Calculated properties

Si₀.₅Ge₀.₅(100)-(2 × 1) with singly H-capped dimer atoms and 0.8 × 10¹⁴ cm⁻² of added O, recoil ejection of SiHO from the surface, kick along the outward normal to the group SiHO as a whole with ligands that it shared with its neighbours, which has 1 Si-Si, 1 Si-Ge and 1 O-Si bonds to the surface and whose Si lies 1.38 Å below the highest atom, 1.22 nm² cell at 0 K, one trajectory after a recoil of 10.59 eV | r²SCAN molecular dynamics | Δz of SiHO at 90.25 fs: 3.52 angstrom | Δz of SiHO at 112.59 fs: 4.02 angstrom | Δz of SiHO at 136.32 fs: 4.50 angstrom